hybrid DFT (HSE06) run on rhombohedral MgSc2MnO6 (space group No. 148), (11-20) surface, 7.9 Å thick finished: ionization potential (IP) = 6.92 eV
hybrid DFT (HSE06) run on NaAlP2Se6, atomically thin sheet finished: ionization potential (IP) = 6.78 eV
r2SCAN+D3(BJ) run on monoclinic KCaBrI2 (space group No. 11), (010) surface, 9.2 Å thick finished: ionization potential (IP) = 6.39 eV
HSEsol run on orthorhombic CdZn4SeTe4 (space group No. 44), (100) surface, 8.6 Å thick finished: ionization potential (IP) = 5.91 eV
TASK run on monoclinic YHOSe (space group No. 11), (010) surface, 17.8 Å thick finished: ionization potential (IP) = 4.89 eV
HISS+SOC run on double perovskite MgLa2ZrO6, (010) surface, 5.8 Å thick finished: ionization potential (IP) = 6.53 eV
r2SCAN+D3(BJ) run on LiTiSi2O6 pyroxene, (110) surface, 12.6 Å thick finished: ionization potential (IP) = 3.89 eV
HSE06+D3(BJ) run on monoclinic Hf2Zr2SnS10 (space group No. 12), atomically thin sheet, N = 2 layers finished: ionization potential (IP) = 7.15 eV
hybrid DFT (HSE06) run on tetragonal ordered Zr0.5Ti0.5O2 (space group No. 113), (100) surface, 7.1 Å thick finished: ionization potential (IP) = 8.61 eV
vdW-DF-cx run on rhombohedral MgHg2ZnTe4 (space group No. 160), (11-20) surface, 4.5 Å thick finished: ionization potential (IP) = 5.38 eV
DFT-PBEsol run on trigonal InGeO3 (space group No. 162), (10-10) surface, 18.5 Å thick finished: ionization potential (IP) = 5.67 eV
DFT-PBEsol run on CdZn2Te3 (space group Cmc21), (100) surface, 19.7 Å film finished: ionization potential (IP) = 5.21 eV